monoclinic SrVO₃F in P2₁/c by DFT (r2SCAN) => density 4.02 g/cm³, cohesive energy 5.79 eV/atom
monoclinic CoFe₃In₄O₁₂ in P2₁/m by r²SCAN+U => density 6.20 g/cm³, energy above competing phases 33 meV/atom
tetragonal SmBiMoO₅ in P4/mmm by r²SCAN+rVV10 => density 6.79 g/cm³, energy above competing phases 251 meV/atom
Sc4B3Bi in Cm by DFT (r2SCAN) => density 5.25 g/cm³, energy above competing phases 53 meV/atom, cohesive energy 5.32 eV/atom, states at Fermi level 0.43 per eV per atom
hexagonal Ba₂LaTi₃H₃O₆ in P6₃/mmc by DFT (r2SCAN) => density 5.65 g/cm³, energy above competing phases 55 meV/atom, cohesive energy 5.54 eV/atom, states at Fermi level 0.22 per eV per atom
monoclinic Mg₃InN₃ in P2/m by DFT (r2SCAN) => density 4.04 g/cm³, cohesive energy 3.74 eV/atom
orthorhombic Ti₂CoB₆ in Pmma by DFT (r2SCAN) => density 4.93 g/cm³, energy above competing phases 101 meV/atom, cohesive energy 6.40 eV/atom, states at Fermi level 0.35 per eV per atom
V3W2B4C3 in P-6m2 by DFT (r2SCAN) => density 9.42 g/cm³, energy above competing phases 82 meV/atom, cohesive energy 6.95 eV/atom, states at Fermi level 0.36 per eV per atom
hexagonal Nb₄VN₆ in P6̄c2 by DFT (PBEsol) => density 7.28 g/cm³, energy above competing phases 41 meV/atom, states at Fermi level 0.33 per eV per atom
tetragonal Mn₇As₃ in P4 by r²SCAN+rVV10 => density 6.67 g/cm³, energy above competing phases 44 meV/atom, cohesive energy 3.64 eV/atom, states at Fermi level 0.45 per eV per atom
cubic CaFe₃Ti₄O₁₂ in Im3̄ by r²SCAN+U => density 4.69 g/cm³, energy above competing phases 29 meV/atom
triclinic ZrSeF₂ in P1̄ by r²SCAN+rVV10 => density 5.00 g/cm³, energy above competing phases 44 meV/atom, cohesive energy 5.71 eV/atom
monoclinic Rh₃WO₈ in P2 by DFT (PBEsol) => density 8.26 g/cm³, energy above competing phases 41 meV/atom, states at Fermi level 0.45 per eV per atom
YZrO2N in C2/m by DFT (r2SCAN) => density 5.84 g/cm³, cohesive energy 7.10 eV/atom
tetragonal PdSnGe in P4/nmm by DFT (r2SCAN) => density 8.08 g/cm³, energy above competing phases 124 meV/atom, cohesive energy 3.96 eV/atom, states at Fermi level 0.36 per eV per atom
monoclinic ScMg₃TiSb₄ in P2₁/m by r²SCAN+rVV10 => density 4.94 g/cm³, energy above competing phases 62 meV/atom, cohesive energy 3.45 eV/atom, states at Fermi level 0.16 per eV per atom